DFT results

Calculations on P-3m1 HfSe2(0001) on Fm-3m CaF2(111), fit 2 with r2SCAN+rVV10 with HSE06 band edges yield a valence band lineup (film measured from the substrate) of 3.75 eV and a conduction band lineup (film measured from the substrate) of -4.74 eV.
Calculations on the rhombohedral RbLuO2(10-14)/monoclinic ZrS3(001) interface with r2SCAN+rVV10 with HSE06 band edges yield a valence band lineup (film measured from the substrate) of 0.969 eV and a conduction band lineup (film measured from the substrate) of 4.17 eV.
Calculations on P312 SrGeTeO6(11-22) on Pnma GeSe(100) with r2SCAN+rVV10 with HSE06 band edges yield a valence band lineup (film measured from the substrate) of -3.80 eV and a conduction band lineup (film measured from the substrate) of 0.112 eV.
With r2SCAN+rVV10 with HSE06 band edges, we obtain for the rhombohedral KHoS2(10-14)/tetragonal AgInSe2(110) interface (remark: 4f levels left out) a valence band lineup (film measured from the substrate) of -1.06 eV and a conduction band lineup (film measured from the substrate) of 1.24 eV.
Calculations on P4mm PbTiO3(210) on R-3m KLaS2(10-14) with r2SCAN+rVV10 with HSE06 band edges yield a valence band lineup (film measured from the substrate) of -0.239 eV and a conduction band lineup (film measured from the substrate) of -0.827 eV.
With r2SCAN+rVV10 with HSE06 band edges, we obtain for the tetragonal BaCu2O2(001)/tetragonal BaTe3(001) interface a valence band lineup (film measured from the substrate) of 0.139 eV and a conduction band lineup (film measured from the substrate) of 1.34 eV.
With r2SCAN+rVV10 with HSE06 band edges, we obtain for Pnma AlO2H(100) on P42/mnm TiO2(110) a valence band lineup (film measured from the substrate) of -0.716 eV and a conduction band lineup (film measured from the substrate) of 3.76 eV.
Calculations on the orthorhombic SrHfO3(001)/cubic K2Te(110) interface with r2SCAN+rVV10 with HSE06 band edges yield a valence band lineup (film measured from the substrate) of -2.17 eV and a conduction band lineup (film measured from the substrate) of 0.796 eV.
With r2SCAN+rVV10 with HSE06 band edges, we obtain for the trigonal SrMg2N2(0001)/hexagonal MoSe2(0001) interface a valence band lineup (film measured from the substrate) of 0.357 eV and a conduction band lineup (film measured from the substrate) of 1.90 eV.
Calculations on the cubic SrO(100)/cubic InSb(110) interface with r2SCAN+rVV10 with HSE06 band edges yield a valence band lineup (film measured from the substrate) of -2.30 eV and a conduction band lineup (film measured from the substrate) of 2.38 eV.
With r2SCAN+rVV10 with HSE06 band edges, we obtain for R-3m SnSb2Te4(0001) on R-3c InF3(01-12) a valence band lineup (film measured from the substrate) of 5.74 eV and a conduction band lineup (film measured from the substrate) of -0.483 eV.
With r2SCAN+rVV10 with HSE06 band edges, we obtain for R-3m RbLaS2(10-14) on Pm-3m Ca3PN(110) a valence band lineup (film measured from the substrate) of -3.15 eV and a conduction band lineup (film measured from the substrate) of -1.34 eV.
With r2SCAN+rVV10 with HSE06 band edges, we obtain for the cubic SrO(100)/cubic CuI(100) interface a valence band lineup (film measured from the substrate) of -1.98 eV and a conduction band lineup (film measured from the substrate) of 0.238 eV.
With r2SCAN+rVV10 with HSE06 band edges, we obtain for R3m BaTiO3(11-20) on F-43m BP(110) a valence band lineup (film measured from the substrate) of -2.97 eV and a conduction band lineup (film measured from the substrate) of -1.26 eV.
With r2SCAN+rVV10 with HSE06 band edges, we obtain for Fm-3m Rb2S(110) on Fd-3m Ge(110) a valence band lineup (film measured from the substrate) of -2.44 eV and a conduction band lineup (film measured from the substrate) of -0.154 eV.
With r2SCAN+rVV10 with HSE06 band edges, we obtain for the SiO2(110) [I-42d]/orthorhombic BaSi2O5(100) interface a valence band lineup (film measured from the substrate) of -0.568 eV and a conduction band lineup (film measured from the substrate) of 0.578 eV.
Calculations on the trigonal SrMg2N2(10-11)/trigonal SrMg2As2(10-11) interface with r2SCAN+rVV10 with HSE06 band edges yield a valence band lineup (film measured from the substrate) of 0.0944 eV and a conduction band lineup (film measured from the substrate) of 1.18 eV.
Calculations on the rhombohedral BaTiO3(11-20)/tetragonal AlInP2(100) [zincblende (110)] interface, lattice match 3 with r2SCAN+rVV10 with HSE06 band edges yield a valence band lineup (film measured from the substrate) of -3.06 eV and a conduction band lineup (film measured from the substrate) of -1.58 eV.
Calculations on the cubic SrF2(111)/rhombohedral RbErS2(0001) interface with r2SCAN+rVV10 with HSE06 band edges (remark: 4f levels left out) yield a valence band lineup (film measured from the substrate) of -7.24 eV and a conduction band lineup (film measured from the substrate) of -1.33 eV.
Calculations on the tetragonal KN3(112)/tetragonal Ag2ZnSnS4(001) interface with r2SCAN+rVV10 with HSE06 band edges yield a valence band lineup (film measured from the substrate) of -0.852 eV and a conduction band lineup (film measured from the substrate) of 3.34 eV.
Calculations on the trigonal Ge2As2Te5(0001)/cubic C(110) interface with r2SCAN+rVV10 with HSE06 band edges yield a valence band lineup (film measured from the substrate) of 1.35 eV and a conduction band lineup (film measured from the substrate) of -3.50 eV.
Calculations on the monoclinic Bi2Se3O10(100)/cubic ZnS(110) interface with r2SCAN+rVV10 with HSE06 band edges yield a valence band lineup (film measured from the substrate) of -2.02 eV and a conduction band lineup (film measured from the substrate) of -0.728 eV.
With r2SCAN+rVV10 with HSE06 band edges, we obtain for the cubic InP(100)/cubic RuS2(100) interface a valence band lineup (film measured from the substrate) of 0.723 eV and a conduction band lineup (film measured from the substrate) of 0.356 eV.
Calculations on the cubic MgO(100)/cubic Ca3SnO(100) interface with r2SCAN+rVV10 with HSE06 band edges yield a valence band lineup (film measured from the substrate) of -5.08 eV and a conduction band lineup (film measured from the substrate) of 1.37 eV.
Calculations on the rhombohedral Ba2NF(10-11)/tetragonal Bi2O2Se(101) interface with r2SCAN+rVV10 with HSE06 band edges yield a valence band lineup (film measured from the substrate) of -0.378 eV and a conduction band lineup (film measured from the substrate) of 0.513 eV.
With r2SCAN+rVV10 with HSE06 band edges, we obtain for P63/mmc CuScO2(11-20) on Fd-3m Ge(100) a valence band lineup (film measured from the substrate) of -1.87 eV and a conduction band lineup (film measured from the substrate) of 1.11 eV.
With r2SCAN+rVV10 with HSE06 band edges, we obtain for the cubic GaAs(110)/rhombohedral Sr2NBr(10-14) interface a valence band lineup (film measured from the substrate) of 0.564 eV and a conduction band lineup (film measured from the substrate) of -1.01 eV.
With r2SCAN+rVV10 with HSE06 band edges, we obtain for the cubic BeS(110)/hexagonal Na3As(0001) interface a valence band lineup (film measured from the substrate) of -3.69 eV and a conduction band lineup (film measured from the substrate) of -0.330 eV.
With r2SCAN+rVV10 with HSE06 band edges, we obtain for P21/m TiS3(001) on F-43m GaAs(110) a valence band lineup (film measured from the substrate) of -0.664 eV and a conduction band lineup (film measured from the substrate) of -0.884 eV.
Calculations on the rhombohedral BaTiO3(11-20)/tetragonal HfO2(100) interface with r2SCAN+rVV10 with HSE06 band edges yield a valence band lineup (film measured from the substrate) of 0.153 eV and a conduction band lineup (film measured from the substrate) of -2.49 eV.
With r2SCAN+rVV10 with HSE06 band edges, we obtain for the orthorhombic MoO3(100)/cubic TlCl(100) interface a valence band lineup (film measured from the substrate) of -2.63 eV and a conduction band lineup (film measured from the substrate) of -1.70 eV.
Calculations on the orthorhombic Rh2O3(100)/tetragonal Cu2ZnSnS4(100) interface, lattice match 2 with r2SCAN+rVV10 with HSE06 band edges yield a valence band lineup (film measured from the substrate) of -0.333 eV and a conduction band lineup (film measured from the substrate) of 0.900 eV.